Computed values

formula; system; method; remark; isotropic ¹²⁵Te hyperfine coupling a [MHz]; axial ¹²⁵Te hyperfine coupling b (A∥ = a + 2b) [MHz]
gallium phosphide; O atom occupying a P lattice site paired with a Te atom occupying a P lattice site, charge +1, spin 1/2, about C1 symmetry, nucleus: Te with 4 Ga at 2.63 to 2.67 Å, part of the defect, 4.43 Å from the atom with the most spin; HSE06 hybrid DFT; "this charge is never the stable one; the isotropic part lacks core polarization; in a test radical the isotropic part was over 25% off the all-electron value"; -2.42; -8.34